Simulation summary

Task: estimate the r²SCAN result for FeIn4Si5 (Pmm2).
Answer: maximum local magnetic moment 0.16 μB, saturation magnetization 0.00 T, absolute value of the spin polarization at EF 8 % and FM stabilisation energy against the most favourable competing order 31 meV per magnetic atom

Q: What does r²SCAN give for KBaBi2MnFe3O10 (Pmm2)?
A: The total magnetic moment per atom is 0.00 μB per atom.

Q: What does r²SCAN give for UCo2B (Cmcm)?
A: The G is 37 GPa and the Young's modulus of elasticity is 103 GPa.

Q: What does r²SCAN give for TiMo4Mn3 (R-3m)?
A: The bulk modulus is 150 GPa.

Task: estimate the r²SCAN result for Sr2CuNiCoFeN4 (P1).
Answer: density ρ 5.62 g/cc, E_coh per atom 4.42 eV atom⁻¹ and DOS at EF 0.222 per eV per atom

Task: estimate the r2SCAN+rVV10 result for NaIn4Bi3 (P-3m1).
Answer: V/N 34.8 Å^3/atom

Q: What does r2SCAN+rVV10 give for Ru2P2Se (P-3m1)?
A: The E_f is -0.35 eV atom⁻¹.

Task: estimate the DD-r2SCANH with spin-orbit coupling result for NaCaBiO4 (P4_122).
Answer: DD-r2SCANH minimum direct gap minus fundamental gap 0.03 eV